Formula, Symmetry, Case, Method, ¹H A-tensor principal component of least magnitude [MHz], ¹H principal hyperfine coupling constant (intermediate in magnitude) [MHz], Largest-magnitude eigenvalue of A(¹H) [MHz]
monoclinic HfO2, P21/c, "Y on Hf's site next to interstitial H, charge +1, spin 1/2, about C1 symmetry, nucleus: H with 1 O at 0.98 Å and 1 Hf at 2.35 Å, part of the defect, 2.82 Å from the atom with the most spin", HSE06 hybrid DFT, -2.21, -4.58, 5.21